First-principles data

We ran r²SCAN on ZrTi5C3 [C2/m] and found that its magnetization M is 0.0 μB per atom.
We ran HSE06+D3 on PtSb2S4 [#11] and found that its formation energy per atom is -0.3 eV/atom.
When HfNbMn3Ge [P63mc] is calculated with r²SCAN, the rigidity modulus is 95 GPa and the Young's modulus is 223 GPa.
When MgAl2(CN2)4 [#166] is calculated with DD-RSH-CAM, the computed minimum direct energy gap less the fundamental gap with the dielectric-dependent range-separated hybrid DD-RSH-CAM is 0.10 eV.
When Cr3Co2SiC [Fd-3m] is calculated with r²SCAN (remark: the magnetic order is undecided), the maximum magnetic moment on an individual atom is 1.18 Bohr magnetons, the saturation magnetisation μ_0M_s is 0.94 T, the magnitude of the spin polarisation P at the Fermi energy is 72 % and the ferromagnetic stabilization energy relative to the lowest competing magnetic order is 0.0 meV per magnetic atom.
When the (110) surface of Mg2NiRh5Si2 [P4/mbm] is calculated with PBEsol, the surface energy σ is 1.8 J/m².
We ran r²SCAN on Ti3Mn3FePd9 [#164] and found that its incompressibility is 162 GPa.
When V2NiCuSi2 [#31] is calculated with r²SCAN, the rigidity modulus is 88 GPa and the Young's modulus is 222 GPa.
We ran r²SCAN on CaCdVO3Te [#4] (remark: the magnetic order is undecided) and found that its magnetization M is 0.2 μB per atom.
When ZrNbAl [#109] is calculated with r²SCAN, the crystal density is 6.26 g/cc, the formation energy with respect to competing phases is 29 meV atom⁻¹, the cohesive energy per atom is 5.59 eV/atom and the density of states at the Fermi level is 0.95 per eV per atom.
When NaLiS [#62] is calculated with r2SCAN+rVV10, the computed electronic band gap is 4.0 eV.
We ran r2SCAN+rVV10 on Cs2ErInBr2Cl4 [#128] and found that its mean atomic volume is 35 Å3/atom.